- BN (F-43m, no. 216), C_B–V_N pair, charge +1, spin 1/2, about C3v symmetry, nucleus: C with 3 N at 1.47 Å, part of the defect and with the most spin: r2SCAN on HSE06 geometries (remark: in a test radical the isotropic part was over 25% off the all-electron value) A_iso(¹³C) 431 MHz, dipolar ¹³C hyperfine coupling constant T (A∥ = a_iso + 2T) 65.6 MHz
- Ti3SiC2 (P63/mmc, no. 194), H bound to the Si vacancy, H coordinated by 3 Ti, vacancy formation energy included, H referenced to H2 gas and removed Si to elemental Si: r2SCAN+rVV10 on rescaled r2SCAN geometries (remark: not checked against measurements) solution energy without ZPE correction 1.28 eV, dissolution energy with r2SCAN zero-point correction 1.35 eV
- the reaction SiCl3I* → SiCl3* + I* on Mo/Si-terminated tetragonal MoSi2(110): harmonic transition-state theory on r2SCAN+rVV10//rev-vdW-DF2 (remark: the same calculation in rev-vdW-DF2 missed its lab check on barriers) log10 k_fwd (s⁻¹) at 200 °C 10.3, log10 k_fwd (s⁻¹) at 300 °C 10.7, log10 k_fwd (s⁻¹) at 400 °C 10.9, 300 °C reverse rate constant per site at unit coverages, log10(k/s⁻¹) 6.4, log10 of the reactive sticking coefficient at 300 °C 0.0
- TS1 for OH⁻ cleavage of the Si-C bond in Si(OH)3-CH3, a cluster model of low-k organosilicate glass, in water, 6 further explicit waters, etchant at 1 mol/L, associative path; at this point: Si-O forms and H transfer: B3LYP-D4/C-PCM length of the Si–C bond to the leaving group 1.860 angstrom, magnitude of the imaginary vibrational frequency 203 cm⁻¹, d(Si–O) of the forming bond 2.363 angstrom, angle θ between the incipient bond and the bond to the leaving group (LG) 85 deg
- the reaction Hf(N(CH3)2)2(NH3)(Cp)* → Hf(N(CH3)2)2(Cp)* + NH3* on Hf/N-terminated HfN(100): harmonic transition-state theory on RPBE//rev-vdW-DF2 log10 k_fwd (s⁻¹) at 200 °C 13.0, log10 k_fwd (s⁻¹) at 300 °C 13.1, log10 k_fwd (s⁻¹) at 400 °C 13.1, 300 °C reverse rate constant per site at unit coverages, log10(k/s⁻¹) 1.1
- the reaction Pt(acac)2(g) + 2 Al(CH3)3(g) → Pt(s) + 2 Al(acac)(CH3)2(g) + 1/2 C2H4(g) + CH4(g), acac: acetylacetonate: optB88-vdW//rev-vdW-DF2 (remark: this method missed its lab check, putting depositions too far uphill) electronic reaction energy ΔEr -5.78 eV, ΔG at 200 °C with each gas at 1 bar -5.80 eV, ΔG at 300 °C with each gas at 1 bar -5.81 eV, ΔG at 400 °C with each gas at 1 bar -5.82 eV
- Si(110) slab with H atoms on the remaining surface sites, band of the bend of SiH bonded to Ge and two Si (2 modes per cell) at the reacting site after the step Cl* + H* → HCl(g) (at two bonded surface atoms (Ge-Cl and Ge-H)), simulation cell of 1.3 nm²: rev-vdW-DF2 (remark: not checked against measurements; the product may have lower forms) IR intensity per cell with the field normal to the surface 2.0 km/mol
- PH3/Cu(110), clean surface, coverage 0.93 × 10¹⁴ cm⁻², molecular state: rev-vdW-DF2 shortest P_ads–Cu_surf bond distance 2.23 angstrom
- ZnInGaO4 (R3m, no. 160), point defect Co_Zn, ordered supercell, q = 0, 3 unpaired spins: GGA-PBEsol (remark: sensitive to a small gap between the defect's levels) harmonic cobalt–oxygen stretch constant for the 3 closest oxygen atoms 5.2 eV/Å², bond-stretching force constant k between Co and its 4th closest O atom 3.8 eV/Å², bond-stretching force constant k between Co and its 5th closest O atom -0.7 eV/Å²
- the product complex of the gas-phase protolysis Ru(Me-amd)2(CO)2 + CH3OH → Ru(Me-amd)(CH3O)(CO)2 + HMe-amd, singlet; HMe-amd: N,N'-dimethylacetamidine, Me-amd: N,N'-dimethylacetamidinate: ωB97X-D3(BJ) ruthenium–nitrogen distance for the bond that the reaction cleaves 2.15 angstrom, MBO of the Ru–N bond that breaks in the reaction 0.43, hydrogen–oxygen distance for the bond that the reaction cleaves 1.57 angstrom, MBO of the H–O bond that breaks in the reaction 0.20, Ru–O separation for the bond created by the reaction 2.09 angstrom, Ru-O Mayer bond order (bond formed by the reaction) 0.55
- AlH(CH3)2 adsorbed on Al/Ni-terminated NiAl(110) precovered with 2.4 (Cp) per nm², 1.64 nm² cell: rev-vdW-DF2 (remark: this method missed its lab check on clean surfaces; the layer rearranges into a higher form than its reference, and a lower one may exist; the search may have missed a lower arrangement of the layer; the clean surface's cell may differ in width) coverage-induced change in adsorption energy from the clean surface (positive if weaker) 0.04 eV
- the reaction SiH3Cl* → SiH3* + Cl* on Si-terminated Mo3Si(110) precovered with 8.9 Si per nm², 1.35 nm² cell: rev-vdW-DF2 (remark: not checked against measurements) surface reaction energy ΔE, each adsorbate in its own cell -0.83 eV
- gas-phase dissociative electron attachment e⁻ + MoCl3(NCMe)2 → MoCl3(NCMe)⁻ (rearranged) + MeCN, NCMe: acetonitrile: ωB97M-V//ωB97X-D3(BJ) (remark: not checked against measurements) minimum energy thermochemically required for the reaction at 0 K -1.42 eV
- cubic diamond (C), Sn_C–C_i pair, charge -2, Cs symmetry, local vibrational mode: the highest of 6 found about its light atoms, mainly a stretch of C-C: r²SCAN (remark: the defect has a further local mode, which wasn't calculated) harmonic frequency ω 1872 cm⁻¹, harmonic vibrational wavenumber after ¹²C → ¹³C isotopic substitution of the defect's C 1830 cm⁻¹, wavenumber ν̃ in the harmonic approximation (C-13 replacing one C-12 atom 1.32 Å away from the defect's C) 1847 cm⁻¹
- α-Al2O3, F_O–Ga_Al pair, charge 0, spin 1/2, about C1 symmetry, nucleus: O with 3 Al at 1.82 to 1.94 Å and 1 Ga at 1.93 Å, 1.93 Å from the atom with the most spin: HSE (remark: this charge is never the stable one) isotropic hyperfine parameter a for ¹⁷O -106 MHz, uniaxial hyperfine constant b of the oxygen-17 nucleus (A∥ = a + 2b) -13.3 MHz, ¹⁷O NQCC 2.50 MHz, EFG asymmetry parameter η 0.23, spin density integrated over the atom's Voronoi cell 0.085 electrons, atomic s spin population ρs (PAW sphere) 0.012 electrons
- ferroelectric orthorhombic HfO2, Sc_Hf–Si_Hf pair, charge 0, spin 1/2, about C1 symmetry, nucleus: Sc with 7 O at 2.03 to 2.57 Å, part of the defect, 2.57 Å from the atom with the most spin: r2SCAN on HSE06 geometries (remark: not checked against measurements; a lower, rearranged state exists; the electron may be partly the host's own) scandium-45 quadrupole coupling constant (QCC) -33.4 MHz
- monoclinic Ga2O3, C_O–V_O pair, at O sites with 4 Ga neighbors (average 2.01 Å) and 3 Ga neighbors (average 1.87 Å), spin moment 1 μB in the -1 charge state and 0 μB in the -2 charge state, with the -1 charge state in a metastable structure: DD-r2SCAN + one-dimensional multiphonon theory with HSE06 coupling (remark: one charge is never the lowest (negative U); such values missed their lab check badly, and real capture can be far faster) direct nonradiative multiphonon electron capture cross section at T = 300 K, initial charge state -1 3.9e-18 cm²
- amorphous In2O3, In atom (bonded to 6 O at 2.06 to 2.29 Å), defect-free, quenched sample 6: LAK on r2SCAN geometries (remark: such values missed their lab check, which had only other elements; a learned potential made the glass) nuclear quadrupole interaction constant C_Q(¹¹⁵In) 153 MHz
- amorphous indium gallium zinc oxide with an atomic ratio of In:Ga:Zn = 2:1:1, In atom (bonded to 6 O; to 5 O without the defect; 3.45 Å from the defect) at interstitial H (charge +1; as a hydroxyl; nearest metals Zn at 2.6 Å, In at 2.7 Å, In at 3.0 Å, In at 3.0 Å and In at 3.0 Å): r²SCAN (remark: such values missed their lab check, which had only other elements; a learned potential made the glass; includes a lasting rearrangement of the glass) nuclear quadrupole interaction constant C_Q(¹¹⁵In) 192 MHz, EFG asymmetry parameter η 0.80
- surface step Si3H8* → SiH3SiH2SiH2* + H* on the Ni termination of δ-Ni2Si(100) (cell axes b < a < c) covered beforehand with 2.9 CH2CHCH2 per nm², A = 1.05 nm²: optB88-vdW//rev-vdW-DF2 (remark: the same calculation in rev-vdW-DF2 missed its lab check on clean surfaces' barriers; the layer rearranges into a higher form than its reference, and a lower one may exist; an adsorbate has partly split) activation energy of the reverse reaction from the separately adsorbed products 0.44 eV
- initially bare Au(111), after adsorbing 3.4 Cl per nm², removal of one surface atom as AuCl3(g), 0.87 nm² cell: rev-vdW-DF2//r2SCAN+rVV10 (remark: not checked against measurements; an upper bound) E_removal (easiest site found, any ligands from the surface) 4.01 eV
- a-In-Ga-O (In:Ga = 3:1) containing an O_i defect, site hosting a peroxide anion at net defect charge 0, cation–O distances 2.07 Å (Ga), 2.25 and 2.61 Å (both In) for one atom, 2.05 and 2.19 Å (both In) for the other: r²SCAN (remark: a learned potential made the glass; not checked against measurements, and a related check on crystals missed; the RPA puts such levels lower in energy; one site in one model; includes a lasting rearrangement of the glass) charge-state transition level (-2/0) under the CBM 0.52 eV
- amorphous indium gallium zinc oxide with an atomic ratio of In:Ga:Zn = 1:4:1, Ga atom (bonded to 5 O; 3.70 Å from the defect) at an O vacancy holding one H (charge -1; as H on metal; the missing O was bonded to 3 Ga; nearest metals Ga at 1.7 Å, Ga at 1.7 Å, Ga at 1.7 Å, Ga at 3.5 Å and Ga at 3.7 Å): HSE06 on r2SCAN geometries (remark: such values missed their lab check; a learned potential made the glass; metals trap two of the electrons, and in HSE06 such forms are almost never as stable as charge +1) ⁷¹Ga quadrupole coupling constant (C_Q) -17.1 MHz
- amorphous In-Zn oxide (In:Zn = 1:2), In atom (bonded to 5 O; to 6 O without the defect; 3.56 Å from the defect) at an O vacancy (charge +2; the missing O was bonded to 2 In and 2 Zn; nearest metals Zn at 1.7 Å, In at 2.2 Å, In at 2.3 Å, Zn at 2.9 Å and Zn at 3.2 Å): HSE06 on r2SCAN geometries (remark: such values missed their lab check, which had only other elements; a learned potential made the glass) nuclear quadrupole interaction constant C_Q(¹¹⁵In) 243 MHz